DFT results

CdAlAsSe (R3m), (11-20) surface, ending in CdAlAsSe over CdAlAsSe, from the bulk band edges; r2SCAN+rVV10; ionization potential (IP): 5.71 eV
Fe<sub>11</sub>O<sub>12</sub> (010) surface (P-1), Fe<sub>4</sub>O<sub>3</sub>-terminated, with O beneath, from the bulk band edges; r2SCAN+U; ionization potential (IP): 3.67 eV